Crystal	Symmetry	System	Functional	Remark	E_vac − EF [eV]
PdAu3Sn6	P21/c	(001) facet, t_film = 14.4 Å	BEEF-vdW	doubtful: the cells may differ in a second way, such as a distortion that only some of them made, so their differences needn't come from the stated change	4.35